Calculations on MnFeAl2Sn2 [P-4m2, No. 115] (biaxial ε_∥ = -2.4%, (001) plane) with r2SCAN+rVV10 yield a DOS within ~0.2 eV of E_F of 0.549 states/eV per atom, a spin polarization near the Fermi level of -46.84 % and a highest spin moment of any atom of 2.925 μ_B. Calculations on CoTi [P-3m1] with rVV10 yield a DOS within ~0.2 eV of E_F of 1.367 states/eV per atom, a spin polarization near the Fermi level of -42.19 % and a highest spin moment of any atom of 1.762 μ_B. Calculations on B2 PdIn with PBE yield a DOS within ~0.2 eV of E_F of 0.393 states/eV per atom, a mean magnitude of the group velocity on the Fermi surface of 9.509 10⁵ m/s, a shear modulus (VRH average) of 27.97 GPa, a Hill-averaged Young's modulus of 77.47 GPa, a C11 of 130.8 GPa and a C12 of 103.2 GPa. With PBE, we obtain for TiTaNb2N4 [P2/m, No. 10] (at 2.5 GPa) a DOS within ~0.2 eV of E_F of 0.465 states/eV per atom.